Q: What does the study of a defect (r²SCAN+rVV10, against HSE06's band edges) give for interstitial K in Bi2OS2 [P4/nmm]?
A: The ΔH_f of the defect at E_F = E_VBM + E_g/2 in its most favorable growth limit is 3.18 eV and the midgap interstitial formation energy E_form relative to the elemental phase is 0.92 eV.

Q: What does the study of a defect (r²SCAN, against HSE06's band edges) give for interstitial Ni in Mg3HgS4 [P-43m]?
A: The ΔH_f of the defect at E_F = E_VBM + E_g/2 in its most favorable growth limit is 1.28 eV and the midgap interstitial formation energy E_form relative to the elemental phase is 0.78 eV.